Computed values

We ran DFT (r2SCAN) on a substitutional La impurity at the Co site (La_{Co}) in cobalt silicide (CoSi2) (#225) and found that its Bader charge of La is 1.09 e, its magnetic moment of La is 0 μB, its relaxation volume is 31.9 Å³ and its shortest La-Si distance is 2.85 Å.
When La substituted at the W position in non-crystalline W39Si23N38 (mean value over the sites sampled) is calculated with DFT (r2SCAN) (remark: a learned potential made the glass), the Bader charge of La is 1.37 e, the Bader volume of La is 18.0 Å³, the magnetic moment of La is 0 μB and the distance from La to its nearest atom is 2.38 Å.